Calculated properties

Compound; Space group; Case; Theory; Remark; Result
SiH₂Cl₂ adsorption complex on an isolated two-dimensional MoS₂ single layer; -; adsorbed as the whole molecule, 0.72 per square nanometre; RPBE-D3//r²SCAN+rVV10; not checked against measurements; E_ads (negative for stable adsorption) -0.36 eV
non-crystalline InGaZnO₄ formed by cooling at 270 kelvin per picosecond; -; "O atom (neighbours Ga at 1.86 Å (which has 5 O), In at 2.16 Å (6 O), In at 2.22 Å (5 O); 2.62 Å from the defect) at interstitial H (charge -1; as H on metal; nearest metals Zn at 1.6 Å, In at 2.1 Å, Ga at 2.3 Å, Ga at 2.9 Å and Ga at 3.0 Å)"; LAK ΔSCF on r²SCAN geometries; "not checked against measurements; a learned potential made the glass; usually not the lowest form at this charge; without the cell's charged background, about 0.2 eV higher per unit of positive charge"; ΔE_B(O 1s) with respect to the pristine-film O average -0.17 eV
NiSi; Pnma; free-standing 1.17 nm thick (010) film, 7 atomic layers, with 3.5 F atoms/nm² adsorbed in an ordered layer on the top face, 300 K, current along [001]; PBEsol on rescaled r²SCAN geometries; not checked against measurements; "ballistic conductance per unit width for a Fermi level shift of -0.2 eV 5.72 G₀/nm; ballistic conductance per unit width for a Fermi level shift of -0.1 eV 6.15 G₀/nm; ballistic conductance per unit width for a Fermi level shift of +0.1 eV 6.34 G₀/nm; ballistic conductance per unit width for a Fermi level shift of +0.2 eV 5.55 G₀/nm"
solid Cu(C5H2F7N2)2 (C5H2F7N2 has SMILES N=C(C(F)=C([NH-])C(F)(F)F)C(F)(F)F); -; molecular solid, space group: P1̄, formula units per primitive cell: 4; rev-vdW-DF2; -; "average Cu-N bond distance 1.949 angstrom; intermolecular d_min(F···H) 2.14 angstrom; intermolecular d_min(F···C) 2.98 angstrom; nearest F–F distance between neighbouring molecules 2.73 angstrom; intermolecular d_min(Cu···F) 3.12 angstrom"
Ti2Ni2In; P42/mnm; r2SCAN structure; r²SCAN + spin-orbit coupling; -; Fermi velocity averaged over the Fermi surface 2.99 ×10⁵ m/s
Zr adatom on the mixed Al/Zr-terminated ZrAl(001) surface (CrB structure); -; non-reconstructed surface; r2SCAN; "not checked against measurements; its lowest form is Zr on Al's site plus Al adatom; may include the magnetism of the slab's underside; uses lower magnetic states in which it wasn't relaxed; this ideal face wouldn't be stable in equilibrium"; E_form^eff (T = 300 °C, vs. bulk crystal at exact stoichiometry) -0.08 eV
CH₂CH* + O* → C₂H₂* + OH* on Ru(101̄5); -; -; r²SCAN+rVV10//rev-vdW-DF2; the same calculation in rev-vdW-DF2 missed its lab check; activation barrier with respect to the separately adsorbed reactants 1.41 eV
Ar–I pair (neutral atoms, isolated); -; lowest-energy electronic state found; scalar-relativistic r²SCAN; -; "energy of the HOMO with the atoms 0.25 Å apart -2.87 eV; energy of the HOMO with the atoms 0.3 Å apart -3.97 eV; energy of the HOMO with the atoms 0.35 Å apart -3.53 eV; energy of the HOMO with the atoms 0.4 Å apart -3.06 eV; energy of the HOMO with the atoms 0.45 Å apart -3.02 eV; energy of the HOMO with the atoms 0.5 Å apart -3.50 eV"
the gas-phase reaction AsMe2(NEtMe) → AsMe2 + NEtMe; -; -; a collision-limit estimate on ωB97M-V//PBE0-D3(BJ); not checked against measurements; "log10 of an upper bound on the high-pressure rate constant in s⁻¹ at 200 °C -5.8; log10 of an upper bound on the high-pressure rate constant in s⁻¹ at 300 °C -1.4; log10 of an upper bound on the high-pressure rate constant in s⁻¹ at 400 °C 1.7"
COS adsorbed on Si(100)-(2×1), with one Cl on each dimer atom; -; coverage 0.85 per nm², intact; r²SCAN+rVV10; -; "deformation energy of the substrate 0.00 eV; E_def(adsorbate) 0.00 eV; E_int between the deformed adsorbate and surface -0.17 eV; nonlocal dispersion contribution to the adsorption energy -0.12 eV; ΔZPE of adsorption 0.01 eV; largest harmonic wavenumber of the adsorbed species 2109 cm⁻¹"
bare Mo(110); -; C atom (bonded to H and 2 C, and to Mo of the surface) of intact adsorbed (benzene)(1,3-cyclohexadiene)ruthenium, coverage 0.89 per nm²; PBEsol ΔSCF on r²SCAN+rVV10 geometries; "not checked against measurements; partly dissociated, with a bond stretched by over 18%"; core-level C 1s binding-energy shift (relative to C bonded to H, 2 C and Ru in gaseous Ru(C6H6)(chd), 1.42, 1.42 and 2.21 Å from its heavy neighbours, after adding the adsorbate-free surface's work function) -1.94 eV
β-Ga₂O₃; -; Mo substituting for Ga (Mo_Ga), most favourable atomic arrangement for each defect charge; HSE06; not checked against measurements; "E(2+/+) - E_VBM 2.07 eV; d(E_T − E_V)/dp, +2/+1 level 3 meV/GPa; pressure coefficient of E_C − ε(+2/+1) 44 meV/GPa"